Calculated properties

Formula, System, Functional, Remark, Result
free-standing (101) slab of polar orthorhombic (Pca21) ZrO2 with 8 cation layers, "polar axis along c, 3 O per surface replaced by 2 F each, per 37 Å² cell", r²SCAN+rVV10, not checked against measurements; includes the effect of the field from its faces' net charge; it may have no barrier to the lower form; only metastable, "excess energy normalised to surface area, averaged over both sides, taking the crystal and free HF and H2O at 0 K as zero -0.774 J m⁻²; energy measured from bulk monoclinic (P21/c) and reservoirs of free HF and H2O at 0 K -189.1 meV per cation; oxygen-to-fluorine substitution energy of the bare film per O replaced by 2 F (reactant HF, byproduct H2O, negative if favorable) -2.250 eV; energy relative to the most stable structure found for this film 45 meV per cation"
free-standing (100) slab of polar orthorhombic (Pca21) HfO2 with 2 cation layers, "polar axis along c, clean surfaces", HSE06 on r²SCAN+rVV10 geometries, "not checked against measurements; the film left that phase as it relaxed, and what it became depends on the search", "surface excess energy per unit area relative to the parent crystal, averaged over both sides 1.296 J m⁻²; ΔE vs. bulk monoclinic (P21/c) 1094.4 meV per cation; abs(E_vac(top face) − E_vac(bottom face)) 0.00 eV"
a free-standing (011) film of 8 cation layers cut from polar orthorhombic (Pca21) Hf0.5Zr0.5O2, "polar axis c, Hf and Zr in alternate planes, at +3% biaxial strain, bare, faces named by its polarization as cut", r²SCAN on r²SCAN+rVV10 geometries, "not checked against measurements; the film left that phase as it relaxed, and what it became depends on the search", "(E_slab − N·E_bulk)/(2A), with E_bulk at the same strain as the slab 1.410 J m⁻²; energy relative to the unstrained bulk monoclinic (P21/c) phase 544.3 meV per cation; vacuum level step across the film (positive-polarization side minus negative-polarization side) -0.01 eV"